RPBE//r2SCAN+rVV10 run on amorphous SiO2 with a surface OH concentration of 4.1 × 10¹⁴ cm⁻², etch step (*O)2SiF(OH) + HF(g) + H2O(g) → (*O)SiF2(OH) + *OH + H2O(g) (HF breaking the Si-O back bond, with H2O as the proton's relay), Si site with initial d(Si–F) = 1.59 Å and d(Si–O) = 1.59, 1.61, 1.63 Å, 1.45 nm² supercell (remark: r2SCAN+rVV10 missed its lab check on barriers; one patch of a glass that a learned potential made; one site of one small amorphous model; the reference surface relaxed to a lower form; the surface is metastable, as it has a lower form) finished: activation barrier from an intermediate = 0.18 eV, transition-state energy vs. reactants at infinite separation = 0.05 eV, activation energy of the reverse reaction, measured from an intermediate = 0.35 eV